Calculated properties

compound & space group & system & method & bulk modulus B$_{0}$ [GPa] & expt. \\
\hline
diamond-cubic Ge & Fd-3m & - & GGA-PBE & 59 & bulk modulus = 75 GPa (diamond, single crystal, adiabatic) \\
O3 Sn1 Zn1 & C2/m & - & SevenNet-0 (machine-learned potential) & 115 & - \\
H2 Li1 Mg1 & P4/mmm & under an applied pressure of 10 GPa & GGA-PBEsol & 68 & - \\
RbLaZr2O6 & P4/mmm & - & SevenNet-l3i5 (machine-learned potential) & 153 & - \\